Calculated properties

At the transition-state theory on PBEsol with r²SCAN+rVV10's prefactor level, an isolated Hf adatom on Al(100) (remark: the same calculation in r2SCAN+rVV10 missed its lab check on barriers; the prefactor is assumed, and may be tenfold off) shows a rate per path of exchange with a surface atom (25 °C) of 4.4e+09 s⁻¹, a rate per path of exchange with a surface atom (100 °C) of 1.6e+10 s⁻¹ and a rate per path of exchange with a surface atom (250 °C) of 6.8e+10 s⁻¹.
At the transition-state theory on RPBE with r²SCAN+rVV10's prefactor level, an isolated Co adatom on Ta(110) with 25% Ir in the top layer (remark: not checked against measurements; may be too low, as the atom has already sunk at this saddle; the added element's arrangement is assumed; the prefactor is assumed, and may be tenfold off) shows a rate per path of exchange with a surface atom (25 °C) of 140 s⁻¹, a rate per path of exchange with a surface atom (100 °C) of 18000 s⁻¹, a rate per path of exchange with a surface atom (250 °C) of 4.7e+06 s⁻¹ and a rate per path of exchange with a surface atom (400 °C) of 1e+08 s⁻¹.
At the transition-state theory on RPBE with PBEsol's prefactor level, an isolated Fe adatom on Rh(110) (remark: the same calculation in r2SCAN+rVV10 missed its lab check on barriers; the prefactor is assumed, and may be tenfold off) shows a rate per path of exchange with a surface atom (25 °C) of 8.8 s⁻¹, a rate per path of exchange with a surface atom (100 °C) of 1800 s⁻¹, a rate per path of exchange with a surface atom (250 °C) of 750000 s⁻¹ and a rate per path of exchange with a surface atom (400 °C) of 2.1e+07 s⁻¹.
At the transition-state theory on RPBE level, a single Co adatom on one pseudomorphic layer of Pd grown on Cu(100) (remark: not checked against measurements; the adatom is partly embedded, or the surface buckles under it; probably depends on the cell's size; the added element's arrangement is assumed; the prefactor is assumed, and may be tenfold off) shows a rate per path of exchange with a surface atom (25 °C) of 0.19 s⁻¹, a rate per path of exchange with a surface atom (100 °C) of 130 s⁻¹, a rate per path of exchange with a surface atom (250 °C) of 220000 s⁻¹ and a rate per path of exchange with a surface atom (400 °C) of 1.5e+07 s⁻¹.